rev-vdW-DF2 run on one O-for-Si substitution 1.4 Å deep in NiSi₂(111) with Si termination, oxygen relaxes away from the ideal site (remark: this method missed its lab check on pure metals; metastable, as the impurity lies lower away from the site) finished: reaction energy for substituting O for Si, consuming H₂O(g) and releasing H₂(g) and Si(s) = 1.66 eV, segregation energy ΔE_seg referenced to a like site 4.6 Å beneath the surface (negative values favour this site) = 0.12 eV
BEEF-vdW on rescaled rev-vdW-DF2 geometries run on one I atom replacing one Si atom 4.4 Å under the Si-terminated (112) face of MoSi₂ in its tetragonal form (remark: the same calculation in rev-vdW-DF2 missed its lab check on pure metals) finished: energy to replace one silicon atom with iodine, referred to gaseous HI less half a molecule of H₂ and to solid silicon = 4.04 eV
RPBE on rescaled rev-vdW-DF2 geometries run on Zn substituting for one Ru atom at a depth of 4.6 Å in Ru(101̄0) (remark: the same calculation in rev-vdW-DF2 missed its lab check on pure metals) finished: reaction energy ΔE for host + Zn(s) → Zn-substituted host + Ru(s) = 0.47 eV
BEEF-vdW on rescaled rev-vdW-DF2 geometries run on B_W in WSi₂(112) (tetragonal, Si-terminated, site depth 1.2 Å), boron relaxes away from the ideal site (remark: the same calculation in rev-vdW-DF2 missed its lab check on pure metals; metastable, as a structure with a displaced host atom lies lower) finished: ΔE_sub (B from BH₃(g) − 3/2 H₂(g), W to W(s)) = 2.71 eV, segregation energy ΔE_seg referenced to a like site 5.1 Å beneath the surface (negative values favour this site) = -1.00 eV
rev-vdW-DF2 run on one W-for-Si substitution 1.5 Å deep in CoSi₂(111) with Si termination (remark: this method missed its lab check on pure metals; the thin clean slab is slightly more stable with its upper planes slid) finished: reaction energy ΔE for host + W(s) → W-substituted host + Si(s) = 1.02 eV, segregation energy ΔE_seg referenced to a like site 6.1 Å beneath the surface (negative values favour this site) = 0.19 eV
r2SCAN+rVV10 on rescaled rev-vdW-DF2 geometries run on W substituting for one Cu atom at a depth of 2.1 Å in Cu(111) (remark: the same calculation in rev-vdW-DF2 missed its lab check on pure metals) finished: reaction energy ΔE for host + W(s) → W-substituted host + Cu(s) = 2.46 eV, segregation energy ΔE_seg referenced to a like site 4.1 Å beneath the surface (negative values favour this site) = 0.09 eV
rev-vdW-DF2 run on one copper atom replacing a host atom 2.0 Å beneath the (111) face of ferromagnetic nickel (remark: this method missed its lab check on pure metals) finished: E_f(Cu_Ni) vs. solid Cu and FM bulk Ni = 0.16 eV, segregation energy ΔE_seg referenced to a like site 4.0 Å beneath the surface (negative values favour this site) = -0.03 eV
RPBE on rescaled rev-vdW-DF2 geometries run on single Cl_Mo defect on a site 4.0 Å under the stepped (321) surface of Mo (remark: the same calculation in rev-vdW-DF2 missed its lab check on pure metals) finished: energy to replace one molybdenum atom with chlorine, referred to gaseous HCl less half a molecule of H₂ and to solid molybdenum = 4.36 eV
RPBE on r2SCAN geometries run on Rh_Ta substitutional defect in amorphous Ta₃₉Al₁₄N₄₇, mean value over the sites sampled (remark: not checked against measurements; a learned potential made the glass) finished: substitution energy with bulk Rh and bulk Ta as reference states = 1.28 eV
rev-vdW-DF2 run on Cu in place of one Al atom 4.4 Å below the Al/Ir-terminated IrAl(110) surface (remark: this method missed its lab check on pure metals) finished: reaction energy ΔE for host + Cu(s) → Cu-substituted host + Al(s) = 2.03 eV
BEEF-vdW on rescaled rev-vdW-DF2 geometries run on H substituting for one Ir atom at a depth of 4.4 Å in Ir(111), H sits at the side of the vacancy, whose formation is included (remark: the same calculation in rev-vdW-DF2 missed its lab check on pure metals) finished: substitution energy (H taken from gaseous ½ H2, Ir returned to solid Ir) = 2.23 eV
rev-vdW-DF2 run on substitutional Cu at the Zr site 4.6 Å below the Si-terminated ZrSi₂(021) surface, axes c < a < b, Cu relaxes off the site (remark: this method missed its lab check on pure metals) finished: reaction energy ΔE for host + Cu(s) → Cu-substituted host + Zr(s) = 3.88 eV
BEEF-vdW on rescaled rev-vdW-DF2 geometries run on F in place of one Ni atom 1.6 Å below the Ni/Si-terminated NiSi(010) surface, axes b < a < c, F relaxes off the site (remark: the same calculation in rev-vdW-DF2 missed its lab check on pure metals; metastable, as the impurity lies over 1 eV lower away from the site) finished: substitution energy with F referenced to HF(g) − ½ H₂(g) and Ni to ferromagnetic bulk Ni = 3.42 eV, segregation energy ΔE_seg referenced to a like site 5.0 Å beneath the surface (negative values favour this site) = 0.00 eV
rev-vdW-DF2 run on Zn_Ni in NiAl(110) (Al/Ni-terminated, site depth 2.1 Å) (remark: this method missed its lab check on pure metals) finished: E_f(Zn_Ni) vs. solid Zn and FM bulk Ni = 1.27 eV, segregation energy ΔE_seg referenced to a like site 4.2 Å beneath the surface (negative values favour this site) = -0.26 eV
rev-vdW-DF2 run on I in place of one Ti atom 2.2 Å below the Ti(0001) surface (remark: this method missed its lab check on pure metals; magnetic, but relaxed without spin) finished: energy to replace one titanium atom with iodine, referred to gaseous HI less half a molecule of H₂ and to solid titanium = 0.83 eV
RPBE on rescaled rev-vdW-DF2 geometries run on single Si antisite atom on the Ir sublattice, 0.8 Å beneath the Si-terminated (011) surface of IrSi, b < a < c setting (remark: the same calculation in rev-vdW-DF2 missed its lab check on pure metals; metastable, as the impurity lies lower away from the site) finished: reaction energy ΔE for host + Si(s) → Si-substituted host + Ir(s) = 1.07 eV